DFT results

Formula & Space group & Functional & Remark & Result \\
\hline
trigonal Rb2PbSnBi2 & #156 & r2SCAN+rVV10 & - & number of 5s electrons per tin atom in filled states 1.7; normalized first moment of the occupied Sn 5s projected density of states about the VBM -6.85 eV; number of 5p electrons per tin atom in filled states 2.6; normalized first moment of the occupied Sn 5p projected density of states about the VBM -2.21 eV; number of 6s electrons per bismuth atom in filled states 1.7; normalized first moment of the occupied Bi 6s projected density of states about the VBM -10.81 eV \\
UPuFeIr & F-43m & r²SCAN & - & bare Drude plasma energy 3.17 eV; lowest bulk plasmon energy 14.78 eV; plasmonic figure of merit −ε′/ε″ at 633 nm 0.06; αs (opaque sample) 35 %; daylight transmittance of a 10 nm film 10 %; average imaginary part of the interband relative permittivity (800–2500 nm) 52 \\
monoclinic YAgZn11 & #12 & r²SCAN & - & bare Drude plasma energy 5.74 eV; lowest bare plasma energy over all polarisations 5.10 eV; lowest bulk plasmon energy 12.03 eV; plasmonic figure of merit −ε′/ε″ at 633 nm 0.25; αs (opaque sample) 30 %; daylight transmittance of a 10 nm film 15 % \\
Mg2FeIr5B2 & P4/mbm & r²SCAN & - & magnitude of the Fe spin magnetic moment with spin-orbit coupling 3.24 Bohr magnetons \\
hexagonal CaPd3Zn2 & #191 & r²SCAN & metallic, and in good metals electrons carry most of the heat & bulk/shear modulus ratio 2.19; longitudinal speed of sound 4.80 km/s; transverse elastic wave velocity vt 2.55 km/s; vm 2.85 km/s; θD 326 K; minimum lattice thermal conductivity κ_min 0.81 W/(m·K) \\
tetragonal LaIrPtP2 & #129 & r²SCAN & - & D(EF) with spin-orbit interaction 0.37 per eV per atom; E_coh (SOC) 5.59 eV/atom \\
Cs2Hg3Se4 & Ibam & r2SCAN+rVV10 & - & E_f -0.75 eV/atom \\
trigonal InNbSeS & #156 & r²SCAN & - & bare Drude plasma energy 3.20 eV; lowest bare plasma energy over all polarisations 2.61 eV; lowest bulk plasmon energy 3.58 eV; transparency window width above the plasmon energy 0.00 eV; αs (opaque sample) 53 %; daylight transmittance of a 10 nm film 44 % \\
trigonal KCoRhF6 & #149 & r2SCAN+U & - & E_f -2.31 eV/atom \\
tetragonal RaCrS2 & #129 & r2SCAN+rVV10 & - & plasma frequency 0.56 eV; rms band velocity at the Fermi level 2.17 ×10⁵ m/s; ρ0λ product 365 ×10⁻¹⁶ Ω m²; ωp,min 0.04 eV; maximum Drude plasma frequency 0.68 eV; resistivity–mean free path product along the best axis 244 ×10⁻¹⁶ Ω m² \\
BaF4 & P21/m & r2SCAN shifted to the HSE06 gap & - & refractive index at 589 nm at 34° to the c axis 1.51; refractive index at 589 nm for light polarized at 3° to b 1.51; refractive index at 589 nm in a direction 36° from the a axis 3.77 \\
hexagonal KCe2N3 & #194 & r²SCAN & - & formation energy relative to the convex hull 0.0 meV atom⁻¹; cohesion energy 5.14 eV/atom; density 5.69 g cm⁻³ \\
La3NbO7 & Cmcm & r²SCAN & - & elastic tensor component C11 259 GPa; elastic tensor component C12 95.3 GPa; elastic tensor component C13 117 GPa; elastic tensor component C22 174 GPa; elastic tensor component C23 51.3 GPa; elastic tensor component C33 251 GPa \\
tetragonal Y5Pd2Ga & #140 & r²SCAN & - & number of 4d electrons per yttrium atom in filled states 1.9; band center ε_4d − EF of occupied Y states -1.72 eV; number of 4d electrons per palladium atom in filled states 9.3; band center ε_4d − EF of occupied Pd states -3.64 eV; number of 4s electrons per gallium atom in filled states 1.2; band center ε_4s − EF of occupied Ga states -6.12 eV \\
orthorhombic ZrMn4B2 & #65 & r²SCAN & - & smallest boron–boron separation d_min 1.79 Å; Mn–B nearest-neighbor distance 2.23 Å; Zr–B nearest-neighbor distance 2.64 Å \\
triclinic C11H18N2O2 & #2 & r2SCAN+rVV10 & - & elastic tensor component C44 4.7 GPa; elastic tensor component C55 11.1 GPa; elastic tensor component C66 6.1 GPa; elastic tensor component C14 -1.6 GPa; elastic tensor component C15 0.1 GPa; elastic tensor component C16 -1.3 GPa \\